Computed values

An H atom (neighbours Zn at 1.57 Å (which has 2 O), In at 2.08 Å (4 O); nearest O at 2.75 and 2.81 Å) at an O vacancy with one H 3.8 Å away (charge 0; as H on metal; the missing O was bonded to 1 In and 2 Zn; the metals nearest to the vacant site are Zn at 1.8 Å, In at 1.9 Å, Zn at 2.1 Å, Zn at 2.5 Å and Zn at 3.2 Å) in amorphous InGaZnO4 of low density (5.24 g/cm³) was studied in HSE06 on r2SCAN geometries (remark: a learned potential made the glass; this form is never the stable one in HSE06), where its s-like net spin within the atom's PAW radius equals 0.001 electrons.